[DFT (r2SCAN)] Co-for-Si substitution at the Σ9 (221)[11̄0] STGB of fluorite-structured CoSi₂, GB solute coverage = 2.36 atoms nm⁻² (remark: a lower, rearranged form isn't counted): closest Co-Si approach = 2.34 Å, d_min(Co-Co) = 2.57 Å, Q_Bader of solute Co = -0.15 e, expansion normal to the boundary relative to the clean boundary = -0.11 Å
[DFT (r2SCAN)] Co on Ti sites of the (113) twin boundary in the C54 polymorph of TiSi₂, 2.79 solute atoms per nm², axes named a < b < c (remark: the solute changed the boundary's structure): closest Co-Si approach = 2.24 Å, Q_Bader of solute Co = -0.73 e, expansion normal to the boundary relative to the clean boundary = -0.10 Å